{"formula": "ordered In₀.₇₅Al₀.₂₅P", "sg": "I4̄2m, tetragonal", "case": "-2.4% isotropic strain within the (100) plane", "xc": "PET-OMAD-S (machine-learned potential)", "volume [Å³/atom]": 23.5}
{"formula": "ordered CdS₀.₄Se₀.₄Te₀.₂", "sg": "R3m, rhombohedral", "xc": "r2SCAN+rVV10", "volume [Å³/atom]": 28.1}
{"formula": "MgLi₂SiTe₄", "sg": "I4̄2m, tetragonal", "xc": "GGA-PBEsol", "volume [Å³/atom]": 29.6}
{"formula": "ordered In₀.₅Ga₀.₂₅Al₀.₂₅Sb₀.₂₅As₀.₇₅", "sg": "P1, triclinic", "xc": "HSE", "volume [Å³/atom]": 27.0}
{"formula": "Cd₅ZnSSe₅", "sg": "R3, rhombohedral", "case": "-0.5% isotropic strain within the (0001) plane", "xc": "HSE", "volume [Å³/atom]": 27.2}
{"formula": "ZrReSi", "sg": "P-62m", "xc": "r²SCAN", "volume [Å³/atom]": 16.0}
{"formula": "ordered In₀.₂Ga₀.₂Al₀.₆Sb", "sg": "Imm2, orthorhombic", "xc": "r2SCAN+SOC", "volume [Å³/atom]": 30.4}
{"formula": "Mg₆Pd₂Ga", "sg": "P3̄m1, trigonal", "xc": "HISS", "volume [Å³/atom]": 18.3}
{"formula": "InGaAl4P6", "sg": "P3m1", "xc": "GFN1-xTB (tight binding)", "volume [Å³/atom]": 22.4}
{"formula": "Rb₅AuI₄", "sg": "I4/mmm, tetragonal", "xc": "r²SCAN", "volume [Å³/atom]": 49.2}
{"formula": "ordered Cs₀.₅Rb₀.₅CdBi", "sg": "P4mm, tetragonal", "xc": "MACE-MPA-0 (machine-learned potential)", "volume [Å³/atom]": 39.4}
{"formula": "Ti₅Si", "sg": "R32, rhombohedral", "xc": "OFR2", "volume [Å³/atom]": 15.9}